Computed values

gaseous ClNO2⁺, doublet, in loosely held pieces, cation of: nitryl chloride
functional: ωB97X-D3(BJ)
distance between the closest pair of nitrogen and oxygen atoms: 1.111 Å
distance between N and Cl: 3.091 Å